Calculated properties

rev-vdW-DF2//r²SCAN+rVV10 predicts that the etch step (*O)2SiF2 + HCOOH(g) → (*O)SiF2(OCHO) + *OH (HCOOH breaking the Si-O back bond; once the site has reacted with 1 HF) on amorphous SiO2 with a surface OH density of 4.1 nm⁻² (attack on the 1.61 Å bond of the Si with pre-reaction bonds to F (1.57, 1.58 Å) and O (1.60, 1.61 Å), in a cell of 1.45 nm²) (remark: r2SCAN+rVV10 missed its lab check on barriers; one patch of a glass that a learned potential made; one site of one small amorphous model; the surface is metastable, as it has a lower form) has a barrier height ΔE‡ above the adsorbed pre-reaction complex of 0.89 eV, a barrier height relative to the separated reactants of 0.23 eV and an Ea,rev of 0.09 eV.